hexagonal Ta₂Sr₄O₉ (No. 176), constrained to the Ca₄Ta₂O₉ lattice by DFT-r2SCAN (remark: without LO-TO splitting) -> highest-frequency Γ mode without LO–TO splitting 906 cm-1
K2I3Cl (P-1) by MS0 (remark: doubtful: it includes the strain energy of another functional's geometry) -> alloy formation enthalpy from the C2/m parent compounds KCl₂ and KI₂ 16.24 meV atom⁻¹
orthorhombic MoHf₂ (No. 63), constrained to the Ta₂Mo lattice by DFT-PBEsol -> softest optical mode frequency at q = 0 (negative if unstable) 78.73 cm-1
tetragonal CuPdScGe₂ (No. 119), under biaxial strain of -2.4% in the (001) plane by DFT-r2SCAN -> lattice strain perpendicular to the (001) planes 2.363 %
orthorhombic W₃ZrB₄ (No. 25) by DFT-HSE06 (remark: doubtful: it includes the strain energy of another functional's geometry) -> ΔH_f -0.53 eV per atom
tetragonal Cs₂SiCl₅I (No. 107) by AM05 -> electron effective mass 0.63 m0
tetragonal MnK₂F₂Cl₄ (No. 139) by WC (remark: doubtful) -> directionally averaged hole effective mass (harmonic mean) 1.254 m0
tetragonal GdTeCl (No. 129) by rMS-RPBEl -> directionally averaged hole effective mass (harmonic mean) 0.307 m0, maximum local spin moment 6.827 μB